Calculated properties

| formula | space group | method | remark | E_f [eV/atom] | lab value |
|---|---|---|---|---|---|
| SrMgSi | Pnma | LDA | doubtful: it includes the strain energy of another functional's geometry | -0.5 | - |
| CaIrRhO6 | P-31m | SOGGA | - | -1.2 | - |
| SrTaH7 | P2_1/m | r2SCAN+rVV10 | doubtful: it includes the strain energy of another functional's geometry | -0.2 | - |
| TiHf2TaSi4 | Pmmm | PET-OMAD-S (machine-learned potential) | - | -0.5 | - |
| Zn3Sb2 | R-3c | PBEsol | - | 0.1 | Zn3Sb2 (phase not stated): formation enthalpy = -30.5 kJ/mol, or -0.0632 eV/atom (298 K) |
| Ag7Al | Fmmm | r²SCAN | - | 0.0 | - |
| Sr2Ca2Sb2Se | I4/mmm | LDA | doubtful: it includes the strain energy of another functional's geometry | -1.2 | - |
| ordered Ti0.5Zr0.5WC2 | P2/m | r²SCAN | - | -0.5 | - |
| Sn3S4Te2 | P-3m1 | optB88-vdW | doubtful: it includes the strain energy of another functional's geometry | -0.4 | - |
| ordered In0.6Ga0.4Bi | P4/mmm | PBEsol | - | 0.1 | - |
| AuIF6 | Immm | PBEsol | - | -1.2 | - |
| KCd2Zn2As3 | R-3m | PBEsol | - | -0.2 | - |
| CoPS | P2_1/c | mBEEF | doubtful: it includes the strain energy of another functional's geometry | -0.6 | - |
| K2CuCoH6 | P-3m1 | LDA | doubtful: it includes the strain energy of another functional's geometry | -0.3 | - |
| C2H6N4Se2 | P2_1/c | LDA | doubtful: it includes the strain energy of another functional's geometry | -0.2 | - |
| La3LuCo4Sn2 | Amm2 | PBEsol | - | -0.3 | - |
| CaMg3La2Ni4 | C222 | HSE06 | doubtful: it includes the strain energy of another functional's geometry | -0.1 | - |
| MnAu5 | Cmmm | LDA | doubtful: it includes the strain energy of another functional's geometry | 0.1 | - |
| TaGe2 | P6_222 | HSE06 | - | -0.3 | - |
| Cs2Pb2STe2 | C2/m | MACE-MPA-0+D3(BJ) (machine-learned potential) | - | -0.7 | - |
| HfTa2SiC4 | P3m1 | r2SCAN-L | - | -0.1 | - |
| RbIrS2 | P-3m1 | LDA | - | -0.9 | - |
| ordered In2BiSe0.5S0.5 | I-4m2 | PBEsol | - | -0.2 | - |
| BeAg2GeTe4 | Ama2 | PET-MAD-S 1.6 (machine-learned potential) | - | -0.2 | - |
| C10H8Br2F2Sb2Pd | P-1 | r2SCAN+rVV10 | doubtful: it includes the strain energy of another functional's geometry | 0.0 | - |
| AgAlO2 | I-42d | RPA@r2SCAN | - | -2.1 | - |
| Ti2FeCo | P4/mmm | PBEsol | - | -0.4 | - |
| BaAg2InSe4 | I-42m | r²SCAN | - | -0.9 | - |
| ScGa2N3 | Amm2 | MACE-MPA-0 (machine-learned potential) | - | -0.8 | - |
| TlPtF3 | Pm-3m | TM | - | -1.2 | - |
| OsS2Br12 | C2/m | rMS-RPBEl | doubtful: it includes the strain energy of another functional's geometry | 0.1 | - |
| CsBaHgBi | F-43m | optB88-vdW | - | -0.6 | - |